rev-vdW-DF2 gives CH3CH(ads) → CH2CH(ads) + H(ads) on RuAl(110) with mixed Al/Ru termination (remark: this method missed its lab check) a reaction barrier measured from the adsorbed reactant of 0.13 eV.

r2SCAN+rVV10//rev-vdW-DF2 predicts that the reaction Pt(CH3)2(Cp)* → Pt(CH3)2* + (Cp)* on Si-terminated PtSi(011) (axes b < a < c) (remark: the same calculation in rev-vdW-DF2 missed its lab check; the barrier may be too low, as DFT didn't follow the whole path) has a reaction barrier measured from the adsorbed reactant of 0.24 eV.

r2SCAN+rVV10//rev-vdW-DF2 gives the reaction cyclo[CH(SiH)CHCHCHCH]* → cyclo[CH(Si)CHCHCHCH]* + H* on Si/Ti-terminated Ti5Si3(0001) (remark: the same calculation in rev-vdW-DF2 missed its lab check; run without spin, with rev-vdW-DF2's change with spin added; the program warned about an electronic state; the barrier may be too low, as DFT didn't follow the whole path; the barrier may be far too high, as the path may not begin at the reactant's lowest pose) a reaction barrier measured from the adsorbed reactant of 0.66 eV.

rev-vdW-DF2 gives the reaction (Cp)* → cyclo[CCHCHCHCH]* + H* on Co/Si-terminated CoSi(100) precovered with 15.4 Si per nm² (surface cell area 1.17 nm²) (remark: this method missed its lab check on clean surfaces' barriers; the surface itself rearranges; the layer rearranges into a higher form than its reference, and a lower one may exist) a reaction barrier measured from the adsorbed reactant of 1.73 eV, a reverse barrier height, Eb,rev, from products at infinite separation on the surface of 1.55 eV and a change in apparent activation energy relative to the clean surface, both measured from the gas phase of 0.31 eV.